formula; space group; functional; result
HfTi3O8; P-1; DFT-r2SCAN; "average electronic dielectric constant 6.20; average static dielectric constant 27.6; average polar phonon energy 85 meV; average phonon energy ⟨ħω⟩ 50 meV"
Ag2HgGeSe2S2; C2, No. 5; r2SCAN+rVV10 and r2SCAN; average electronic dielectric constant 8.83